At the DFT (LDA) level, orthorhombic NO2PbSb in Ima2 (remark: doubtful: the gap is so narrow that the bands may be inverted) shows a harmonic average of the effective mass of holes over crystal directions of 0.484 m_e.
According to DFT-PBEsol, rhombohedral Ba3O8Ta2 in R-3m (remark: doubtful) has a harmonic average of the effective mass of holes over crystal directions of 3.454 m_e.
According to DFT-r2SCAN, Ga2Al2As3Sb in R3m has a harmonic average of the effective mass of holes over crystal directions of 0.166 m_e.
At the mBJ level, tetragonal Ga2GeS in I-42d shows a harmonic average of the effective mass of holes over crystal directions of 0.389 m_e.
According to TASK, tetragonal KRbTe in P4/nmm (remark: doubtful) has a harmonic average of the effective mass of holes over crystal directions of 1.926 m_e.
At the r²SCAN+D3(BJ) level, monoclinic ordered In0.5Ga0.5At3 in C2 shows a harmonic average of the effective mass of holes over crystal directions of 0.921 m_e, a frequency of the highest optical mode at Γ in the computed cell of 158.2 1/cm and an energy relative to the composition-weighted average of InAt3 and GaAt3 in their C2/m forms of 4.496 meV/atom.
According to SOGGA, triclinic AgBr3ClCsCuTl in P1 has a harmonic average of the effective mass of holes over crystal directions of 1.616 m_e.
According to revTPSS, CdAl2Te4 in P-42m (remark: doubtful) has a harmonic average of the effective mass of holes over crystal directions of 0.626 m_e.
At the DFT-PBEsol level, rhombohedral As3HgO6Tl in R3 shows a harmonic average of the effective mass of holes over crystal directions of 1.247 m_e, an isotropic shear modulus μ (Hill approximation) of 10.59 GPa, a Hill-averaged Young's modulus of 28.11 GPa, a C11 of 38.64 GPa and a C12 of 21.70 GPa.
At the LAK level, cubic B3Ca4N6Na in Im-3m shows a harmonic average of the effective mass of holes over crystal directions of 0.822 m_e.
According to mBJ, tetragonal Al2SrTe4 in P4/nbm has a harmonic average of the effective mass of holes over crystal directions of 0.636 m_e.
According to DFT-r2SCAN, monoclinic BaCaO5Sr3 in Cm (remark: doubtful) has a harmonic average of the effective mass of holes over crystal directions of 0.928 m_e.
According to DFT-r2SCAN, orthorhombic MgSe3Zn2 in Pmn21 has a harmonic average of the effective mass of holes over crystal directions of 0.375 m_e.
According to mBEEF, monoclinic Br4KRbTl2 in P2/m (remark: doubtful) has a harmonic average of the effective mass of holes over crystal directions of 1.388 m_e.
At the DFT-r2SCAN level, orthorhombic AlGa3O10Zn4 in Fmm2 shows a harmonic average of the effective mass of holes over crystal directions of 2.758 m_e.
At the OFR2 level, P2S3 in P-1 shows a harmonic average of the effective mass of holes over crystal directions of 1.158 m_e.
According to DFT-r2SCAN, monoclinic Cd2HgMg3S6 in C2/m has a harmonic average of the effective mass of holes over crystal directions of 1.117 m_e.
At the rVV10 level, monoclinic Br4CaPb3Te2 in Pm (remark: doubtful) shows a harmonic average of the effective mass of holes over crystal directions of 2.324 m_e.
According to BEEF-vdW, ScHfTaO6 in P42nm has a harmonic average of the effective mass of holes over crystal directions of 2.153 m_e.
At the DFT-r2SCAN level, tetragonal CaN4SrTi2 in P4mm shows a harmonic average of the effective mass of holes over crystal directions of 0.447 m_e.
At the DFT-PBEsol level, cubic F3NSr3 in Pm-3m shows a harmonic average of the effective mass of holes over crystal directions of 0.518 m_e, an isotropic shear modulus μ (Hill approximation) of 41.95 GPa, a Hill-averaged Young's modulus of 103.5 GPa, a C11 of 143.0 GPa and a C12 of 25.70 GPa.
According to optPBE-vdW, triclinic Al2Ca2MgSe6 in P1 (remark: doubtful) has a harmonic average of the effective mass of holes over crystal directions of 1.731 m_e.
According to DFT-r2SCAN, tetragonal AgLuOSe in P4/nmm has a harmonic average of the effective mass of holes over crystal directions of 0.601 m_e.
According to r²SCAN+D4, monoclinic In2Na2OSe3 in C2 (remark: doubtful) has a harmonic average of the effective mass of holes over crystal directions of 0.653 m_e.